Calculated properties

compound  space group  case  functional  remark  substitutional energy [eV]
InSnO3Br  Pmmm  Ga substituting for Sn, 1 in 4  DFT-PBE  doubtful: it includes the strain energy of another functional's geometry  1.1
tetragonal Co$_2$HfSi$_2$  I4/mmm  Ni-on-Co substitution, 1 in every 10 substituted  DFT (LDA)  doubtful: it includes the strain energy of another functional's geometry  0.2
monoclinic LiInBr$_2$I$_2$  P2/m  Ge-on-In substitution, 1 in every 4 substituted  SevenNet-l3i5+D3(BJ) (machine-learned potential)  -  1.1
Hf2Zr3NbN6  P2/m  O substituting for N (next to 1 Hf, 1 Nb and 4 Zr), 1 in 12  DFT-PBE  doubtful: it includes the strain energy of another functional's geometry  -1.0
wurtzite ZnTe  P63mc  Mg substituting for Zn, under +0.8% of biaxial strain in the (0001) plane, 1 in 18  DFT (LDA)  doubtful: it includes the strain energy of another functional's geometry  -0.8
rhombohedral NaLiTa$_2$O$_6$  R3  Sn-on-Ta substitution (site 2 of 2), 1 in every 8 substituted  DFT-PBE  doubtful: it includes the strain energy of another functional's geometry  7.4
rhombohedral CdSnSb$_2$  R3m  P-on-Sb substitution (next to 1 Cd and 3 Sn), 1 in every 14 substituted  PET-OMAD-S (machine-learned potential)  -  0.3
cubic K$_2$BiNbO$_6$  Fm-3m  Mo-on-Bi substitution, 1 in every 4 substituted  RPBE  doubtful: it includes the strain energy of another functional's geometry  -7.6
V2AlC MAX phase  P63/mmc  Si substituting for Al, 1 in 8  DFT-r2SCAN  -  0.0
orthorhombic HfSnS$_4$  Imma  Al-on-Sn substitution, 1 in every 4 substituted  PET-OMat-S (machine-learned potential)  -  -0.8
ZrSnSe$_4$  -  In-on-Sn substitution in a sheet, 1 in every 6 substituted  DFT-r2SCAN  -  0.1
cinnabar (HgS)  P3$_2$21  Cl-on-S substitution, 1 in every 12 substituted  PET-OMat-S+D3(BJ) (machine-learned potential)  -  -0.4
Ta2Nb2AsP3  C2  Ti substituting for Ta (site 2 of 2), 1 in 8  DFT-PBE  doubtful: it includes the strain energy of another functional's geometry  -0.2
tetragonal ordered Sn$_{0.25}$Si$_{0.25}$Ge$_{0.5}$  P-4m2  In-on-Sn substitution, 1 in every 8 substituted  WC  doubtful: it includes the strain energy of another functional's geometry  0.3
W$_2$MoS$_4$Se$_2$  -  Sb-on-Se substitution (next to 2 Mo and 1 W) in a sheet, 1 in every 6 substituted  revTPSS  doubtful: it includes the strain energy of another functional's geometry  2.1
rutile (TiO$_2$)  -  W-on-Ti substitution, 1 in every 8 substituted  TPSS  doubtful: it includes the strain energy of another functional's geometry  3.9
C15 NaAu$_2$  -  Cd-on-Na substitution, 1 in every 8 substituted  DFT-r2SCAN  -  0.7
SnGeSiN4  Pm  Bi substituting for Ge (site 1 of 2), 1 in 4  PET-OMat-S (machine-learned potential)  -  4.0
CrBO3  R-3c  Fe substituting for Cr, 1 in 8  DFT-PBEsol  -  2.3
orthorhombic Mg$_5$ZnO$_6$  Cmmm  Cu-on-Mg substitution (site 3 of 3), 1 in every 20 substituted  SevenNet-0+D3(BJ) (machine-learned potential)  -  4.9
L12 TiCo$_3$  -  Mo-on-Ti substitution, 1 in every 8 substituted  DFT-PBEsol  -  0.4
hexagonal ordered W$_{0.5}$Mo$_{0.5}$N  P6$_3$/mmc  Ti-on-Mo substitution, 1 in every 8 substituted  PET-MAD-S 1.6 (machine-learned potential)  -  -3.0
triclinic ordered Sn$_{0.375}$Si$_{0.625}$  P1  Sb-on-Si substitution (site 4 of 5), 1 in every 20 substituted  DFT-r2SCAN  doubtful: it includes the strain energy of another functional's geometry  0.3
CoNiSi4  R-3m  Ag substituting for Co, 1 in 4  PET-OMat-S (machine-learned potential)  -  3.4